1. NaAlS2 [Pna21]: r2SCAN+rVV10 calculated density 2.13 g/cm^3, formation energy with respect to competing phases 9 meV/atom, cohesive energy per atom 4.16 eV/atom